Calculated properties

| compound | symmetry | system | method | remark | result |
|---|---|---|---|---|---|
| N_O in amorphous Ga-Zn oxide (Ga:Zn = 1:1) | - | at an O site originally bonded to Ga at 1.83 Å, Zn at 1.97 Å, Zn at 2.07 Å, Zn at 2.31 Å | DD-PBE0 | a learned potential made the glass; not checked against measurements, and a related check on crystals missed; a single hole may be bound too weakly; one site in one model | correlation energy U 0.33 eV |
| α-cristobalite SiO2(101) with 4.9 single silanols per nm² | - | etch step (*O)3Si(OH) + HF(g) + H2O(g) → (*O)2SiF(OH) + *OH + H2O(g) (HF breaking the Si-O back bond, with H2O as the proton's relay), 1.63 nm² cell | r2SCAN+rVV10 | - | zero-point correction to the activation barrier from the adsorbed state 0.00 eV; ZPVE correction to the saddle-point energy relative to isolated reactants 0.19 eV; zero-point contribution to E_coads of both molecules before reaction 0.19 eV; change in zero-point energy from the separated reactants to the separated products 0.12 eV |
| gaseous HfCpMe⁺ | - | doublet, cation of: (cyclopentadienyl)(methyl)hafnium | ωB97X-D3(BJ) | - | zero-point energy 3.241 eV |
| amorphous Al2O3 with 7.2 F per nm² | - | C atom (bonded to H and 2 O) of intact adsorbed HCOOH, coverage 0.90 per nm² | r2SCAN ΔSCF on r2SCAN+rVV10 geometries | its lab check passed, but had no case like this; one small patch, and a learned potential made the glass; the surface is metastable, as it has a lower form; less sure, as electrons probably drifted into a level that the hole pulls down | C 1s XPS binding energy referred to the vacuum level of the surface before adsorption and calibrated to a single measured peak 296.74 eV |
| the aqueous cleavage of the Si-Si bond of SiH2(OH)-SiH2PH2 (a cluster model of phosphorus-doped silicon) by F⁻ | - | 3 further explicit waters, etchant at 1 mol/L, associative path | PBE0-D3(BJ)/SMD//B3LYP-D4 | this method missed its lab check | overall free-energy barrier ΔG‡ (25 °C, largest climb from the reactants or any earlier minimum) 55.9 kJ mol⁻¹; base-10 logarithm of the per-bond Eyring rate in s⁻¹ at 25 °C and an etchant concentration of 1 mol L⁻¹ 3.0 |
| indium aluminum arsenide (In3AlAs4) | P-43m | Cu substitutional on In, an ordered alloy | r2SCAN+rVV10 | - | shortest Cu–As bond length, q = 0 2.38 angstrom; Cu dopant offset from the lattice site at q = 0 0.05 angstrom; shortest Cu–As bond length, q = -1 2.40 angstrom; Cu dopant offset from the lattice site at q = -1 0.01 angstrom; shortest Cu–As bond length, q = -2 2.38 angstrom; Cu dopant offset from the lattice site at q = -2 0.01 angstrom |
| clean W(110) surface | - | reaction CH3O3S* + H2 → MeSO3H + H* at a full inhibitor layer of methanesulfonic acid (bound by MeSO3H → CH3SO3* + ½ H2; 6.1 per nm²), 1.48 nm² cell | r2SCAN+rVV10 | this method missed its lab check on layers' densities and losses | ΔE_rxn (separated reactants → adsorbed products) 0.57 eV; net reaction energy with reactants and products at infinite separation 1.38 eV; energy required to desorb the gaseous product 0.80 eV |
| single Ru adatom on Ru(0001) with 25% of the surface-layer atoms replaced by Ta | - | - | r2SCAN+rVV10 | functionals disagree on its spin; the added element's arrangement is assumed | nearest Ru neighbor distance at the minimum-energy binding site 2.41 angstrom; zad − z_top(clean) at the lowest-energy site 1.73 angstrom; Bader charge at the most stable site -0.08 e; absolute value of the Hirshfeld-projected spin moment on the adatom, most stable site 1.47 μB |